alpha-quartz silicon(IV) oxide, nearest-neighbor N(O)–Ge(Si) pair, charge +1, spin 1, about C1 symmetry, nucleus: O with 1 Si at 1.63 Å and 1 Ge at 1.71 Å, 2.7 Å from the atom with the most spin
functional: HSE06 hybrid DFT
¹⁷O A_iso: -8.07 MHz
¹⁷O axial hyperfine parameter b with A∥ = a + 2b: -2.87 MHz
¹⁷O quadrupole coupling constant: -6.75 MHz
η: 0.38
N↑ − N↓ in the atom's Voronoi cell: 0.032 electrons
Ns↑ − Ns↓ in the atom's PAW sphere: 0.002 electrons

a-InGaZnO4 cooled at a rate of 3 × 10¹² K/s, O atom (bonded to 2 In and 2 Zn; 3.71 Å from the defect) at interstitial H (charge -1; as H on metal; nearest metals In at 1.7 Å, Zn at 2.5 Å, Ga at 2.7 Å, Ga at 2.7 Å and Ga at 3.6 Å)
functional: r2SCAN meta-GGA
remark: such values missed their lab check; a learned potential made the glass; usually not the lowest form at this charge; includes a lasting rearrangement of the glass
¹⁷O QCC (C_Q): -4.57 MHz
quadrupole asymmetry parameter η: 0.57